DFT results

P-doped coincidence interface between Ru(0001) and Ti(0001), 1.01 nm² of interface per solute atom, supercell with 16:13 surface cells, rotation angle 13.9°, in-plane strains in Ti of 2.2% and 2.2%
functional: r2SCAN
remark: not checked against measurements; an idealized interface, with no sites tried inside the Ti; a lower structure may exist; the conductor would break within itself first
solute segregation energy from a bulk Ru substitutional site to the Ti fracture surface (negative = favourable): -2.55 eV